Formula & Space group & System & Theory & Computed E$_{gap}$ [eV] \\
\hline
Ge1 Ni4 Si3 & Pm & ε$_{biax}$ = +1.2% in the (001) plane & DFT-PBEsol & 0.00 \\